Calculated properties

* trigonal PtAu2Cu9 (space group P-3m1, No. 164): r2SCAN+SOC volume 12.8 Å³/atom
* AuAgCl6 (space group R-3): PBEsol+D3(BJ)-ATM volume 22.1 Å³/atom